First-principles data

- wurtzite gallium(III) nitride (P6₃mc), Na_{Ga} defect, charge -1, spin 1/2, about Cs symmetry, nucleus: Ga with 4 N at 1.87 to 1.98 Å, 3.96 Å from the atom with the most spin, mean of 2 alike: PBEsol on HSE06 geometries ⁶⁹Ga quadrupole coupling constant -19.0 MHz, site spin magnetisation (Voronoi-cell integration) 0.000 electrons
- β-Si₃N₄(0001) terminated with 6.0 NH₂ and 6.0 NH groups per nm², reaction N-SiH2(NEt2)* + NH3 → N-SiH2(NH2)* + HNEt2 (co-reactant's ligand exchange; following N-H* + SiH2(NEt2)2 → N-SiH2(NEt2)* + HNEt2; the grafted Si is bonded to one NH of the surface), lateral cell area of 1.50 nm²: transition-state theory on ωB97M-V//r2SCAN+rVV10 with a CCSD(T) cluster correction (remark: r2SCAN+rVV10 missed its lab check on barriers) base-10 logarithm of the rate constant (s⁻¹) at 300 °C, with the adsorbed state as the initial state -1.5, base-10 logarithm of the rate constant (s⁻¹) at 400 °C, with the adsorbed state as the initial state 0.5
- amorphous In-Ga-Zn-O (In:Ga:Zn = 2:1:1), Ga atom (bonded to 4 O; 3.86 Å from the defect) at an O vacancy holding one H (charge -1; as H on metal; the missing O was bonded to 2 In and 1 Ga; nearest metals In at 1.9 Å, Ga at 2.1 Å, In at 2.3 Å, Zn at 2.7 Å and Zn at 3.2 Å): HSE06 on r2SCAN geometries (remark: such values missed their lab check; a learned potential made the glass; it may ionize in a larger cell; metals trap two of the electrons, and in HSE06 such forms are almost never as stable as charge +1) ⁷¹Ga quadrupole coupling constant (C_Q) 19.6 MHz
- amorphous SiOCN with 11% H (modelled as Si40O40N18C10H14), reaction Si-O + H2 → Si-H + H-O of one molecule with one Si-O bond, at one 1.66 Å bond picked for a low product, with the attacked Si bonded to 2 O, 1 N and 1 C, and the leaving O to 2 Si at an angle of 172° to the bond: PBE0-D3(BJ) on r2SCAN+rVV10 geometries (remark: the glass is a bond-switching model) calculated HOMO–LUMO gap at Γ of the initial molecule-free cell 6.46 eV, calculated zone-center band gap of the supercell with the intact molecule next to the reaction site 6.49 eV, calculated Eg(Γ) at the transition state 6.51 eV, calculated Γ-point band gap of the product supercell 6.60 eV
- bare C54-phase TiSi₂(001), MoCl5 adsorbed on a full inhibitor layer of trimethoxy(propyl)silane (bound by Si(nPr)(OMe)3 → SiC5H13O2* + CH3O*; 1.3 per nm²), less one molecule per cell,, slab cell with a surface area of 1.57 nm²: optB88-vdW//r2SCAN+rVV10 (remark: not checked against measurements; the slab has a lower form) molecular E_ads, negative for exothermic adsorption -7.58 eV
- (1̄11) surface of β-ZrF₄, reaction ZrBr* + 3 F* → Zr vacancy + ZrF3Br(g) at a top Zr atom (originally bonded to 6 F), A = 1.80 nm² per surface cell: ωB97M-V//r2SCAN+rVV10 (remark: not checked against measurements) desorption energy (E_des) of the etch product 2.65 eV
- the gas-phase reaction GaH(NMe2)2 → Ga(NMe2)2 + H: a collision-limit estimate on ωB97M(2)//PBE0-D3(BJ) (remark: not checked against measurements) maximum possible log10 k∞ at 200 °C, k∞ in s⁻¹ -21.4, maximum possible log10 k∞ at 300 °C, k∞ in s⁻¹ -14.7, maximum possible log10 k∞ at 400 °C, k∞ in s⁻¹ -10.1
- gaseous IrF, name: iridium monofluoride: ωB97M-V//ωB97X-D3(BJ) Ir 6s contribution to the hole orbital after ionisation without geometry relaxation 54 %, Ir 5d contribution to the hole orbital after ionisation without geometry relaxation 43 %, r_rms (ionized orbital, vertical ionization) 1.4 Å
- SiO₂(101) (α-cristobalite) with a surface hydroxyl density of 4.9 nm⁻² in the form of single silanols, etch step (*O)3Si(OH) + H2O(g) + H2O(g) → (*O)2Si(OH)2 + *OH + H2O(g) (H2O breaking the Si-O back bond, with a second H2O as the proton's relay), A = 1.63 nm² per surface cell: HSE06-D3(BJ)//r2SCAN+rVV10 (remark: r2SCAN+rVV10 missed its lab check on barriers; a better way to the gas may need less; a higher saddle may lie on the way) highest overall barrier between any state and a later state, with the desorption step counted 1.84 eV
- bare monoclinic HfO2(-111), etch step *Hf + *OH + HBr(g) → *Hf-Br + H2O(g) (HBr turning OH into H2O; once the site has reacted with 1 HBr), 1.31 nm² cell: HSE06-D3(BJ)//r2SCAN+rVV10 (remark: not checked against measurements) adsorption energy of the reactant in the initial state, negative when bound -0.54 eV, reaction energy from the separated reactants to the adsorbed products, before desorption -0.99 eV
- Si dangling bond (backed by two Si and one O) near the interface of SiO2 on Si(001) (model 3), 0.7 Å into the Si from interface 2, total charge 0, reaction: Si• + H2O → Si-OH + H: HSE06 (remark: one path at one site in one model; the released atom ends up bonded, not free; an end point may not be fully relaxed; the path dips below its end; not checked against measurements) final-state energy, EFS, with the bare neutral dangling bond and H₂O in the gas phase as the energy zero 0.25 eV
- aqueous [Al(C2H4NO2)(H2O)4]²⁺, octahedral, singlet, ligand bound by 1 O on N and 1 carbonyl O, protonated at amide N; ligand, in any protonation state: acetohydroxamate: ωB97M-V/SMD//B3LYP-D4 with no outer waters IAO partial charge of Al 1.52 e, intrinsic atomic orbital charge on the acetohydroxamate ligand -0.40 e, average intrinsic atomic orbital (IAO) charge per coordinated water molecule 0.22 e, IAO charge on the most positive H 0.460 e